First-principles data

With DFT (r2SCAN), we obtain for Zr₃Ta₂Ga₃ in No. 193 an elastic stiffness constant C11 of 275 GPa, an elastic stiffness constant C12 of 106 GPa, an elastic stiffness constant C13 of 59.4 GPa, an elastic stiffness constant C33 of 305 GPa and an elastic stiffness constant C44 of 84.4 GPa.
Calculations on Sb2Se3 in C2/m with r²SCAN+rVV10 yield an elastic stiffness constant C44 of 35.9 GPa, an elastic stiffness constant C55 of 16.7 GPa, an elastic stiffness constant C66 of 11.1 GPa, an elastic stiffness constant C15 of -7.6 GPa, an elastic stiffness constant C25 of 5.1 GPa and an elastic stiffness constant C35 of -3.6 GPa.
Calculations on Fe₃Ir in No. 225 with DFT (r2SCAN) yield an elastic stiffness constant C11 of 313 GPa, an elastic stiffness constant C12 of 177 GPa and an elastic stiffness constant C44 of 117 GPa.
With r²SCAN+rVV10, we obtain for C₁₄H₄N₄F₆ in No. 2 an elastic stiffness constant C24 of -0.3 GPa, an elastic stiffness constant C25 of 0.5 GPa, an elastic stiffness constant C26 of -7.0 GPa, an elastic stiffness constant C34 of -0.6 GPa, an elastic stiffness constant C35 of -1.6 GPa and an elastic stiffness constant C36 of 2.1 GPa.
Calculations on calcium fluorosilicate in No. 148 with DFT (r2SCAN) yield an elastic stiffness constant C15 of -12.1 GPa.
With DFT (r2SCAN), we obtain for ScPd2ZnGa2 in P-3m1 an elastic stiffness constant C11 of 202 GPa, an elastic stiffness constant C12 of 122 GPa, an elastic stiffness constant C13 of 82.9 GPa, an elastic stiffness constant C33 of 110 GPa, an elastic stiffness constant C44 of 16.9 GPa and an elastic stiffness constant C14 of 24.3 GPa.
Calculations on C₉H₉Cl₂NO in No. 2 with r²SCAN+rVV10 yield an elastic stiffness constant C45 of 1.5 GPa, an elastic stiffness constant C46 of 2.0 GPa and an elastic stiffness constant C56 of 3.4 GPa.
With r²SCAN+rVV10, we obtain for La₃BiTe₂ in No. 71 an elastic stiffness constant C44 of 15.2 GPa, an elastic stiffness constant C55 of 67.3 GPa and an elastic stiffness constant C66 of 15.4 GPa.
Calculations on K2S2O8 in P-1 with DFT (r2SCAN) yield an elastic stiffness constant C45 of -6.2 GPa, an elastic stiffness constant C46 of -2.0 GPa and an elastic stiffness constant C56 of 2.1 GPa.
With DFT (r2SCAN), we obtain for Zr₈Cu in No. 139 an elastic stiffness constant C11 of 135 GPa, an elastic stiffness constant C12 of 62.4 GPa, an elastic stiffness constant C13 of 81.0 GPa, an elastic stiffness constant C33 of 102 GPa, an elastic stiffness constant C44 of 44.0 GPa and an elastic stiffness constant C66 of 4.0 GPa.
Calculations on TaNbIr₂ in No. 123 with DFT (r2SCAN) yield an elastic stiffness constant C11 of 453 GPa, an elastic stiffness constant C12 of 167 GPa, an elastic stiffness constant C13 of 209 GPa, an elastic stiffness constant C33 of 486 GPa, an elastic stiffness constant C44 of 139 GPa and an elastic stiffness constant C66 of 53.3 GPa.
Calculations on C₇H₅AgN₂ in No. 14 with r²SCAN+rVV10 yield an elastic stiffness constant C11 of 21.0 GPa, an elastic stiffness constant C12 of 16.5 GPa, an elastic stiffness constant C13 of 24.5 GPa, an elastic stiffness constant C22 of 19.7 GPa, an elastic stiffness constant C23 of 16.0 GPa and an elastic stiffness constant C33 of 89.9 GPa.